{"compound": "thermal (plasma-free) ALD of Ir on Ir(111), IrH(CO)4 + H2O chemistry", "system": "doses: 10 Pa for 2 s then 100 Pa for 10 s, with 5 s purges", "method": "a mean-field microkinetic model on RPBE//rev-vdW-DF2 (worse than guessing on published processes)", "remark": "this model missed its lab check; the model has no sink for the precursor's carbon, so any that stays limits growth; unlimited, CVD-like growth from an endless supply of gas", "net Ir growth per cycle (100 °C) [atoms/nm²]": 5.0, "net Ir growth per cycle (200 °C) [atoms/nm²]": 2100, "net Ir growth per cycle (300 °C) [atoms/nm²]": 120000, "net Ir growth per cycle (400 °C) [atoms/nm²]": 120000}
{"compound": "thermal ALD of IrSi on Si-terminated IrSi(011) (axes b < a < c) from IrCp(CO)2, then SiH4, then H2", "system": "doses: 10 Pa for 2 s then 100 Pa for 10 s then 100 Pa for 10 s, with 5 s purges", "method": "a mean-field microkinetic model on optB88-vdW//rev-vdW-DF2 (worse than guessing on published processes)", "remark": "this model missed its lab check; growth from the precursor alone may be false; the precursor already loosens a ligand as it lands; the model has no sink for the precursor's carbon, so any that stays limits growth; no growth of IrSi, with solid SiC favoured; that may be false, as this functional puts deposition too far uphill", "net Ir growth per cycle (100 °C) [atoms/nm²]": 0.00, "net Si growth per cycle (100 °C) [atoms/nm²]": 0.00}